First-principles data

LAK on r2SCAN geometries gives an O atom (bonded to 2 In and 2 Zn; 3.78 Å from the defect) at interstitial H (charge +1; as a hydroxyl; nearest metals Ga at 2.4 Å, Zn at 2.4 Å, In at 3.1 Å, Ga at 3.3 Å and Ga at 3.3 Å) in amorphous InGaZnO4 of low density (5.24 g/cm³) (remark: such values missed their lab check; a learned potential made the glass) a C_Q (e²qQ/h) of ¹⁷O of 2.33 MHz.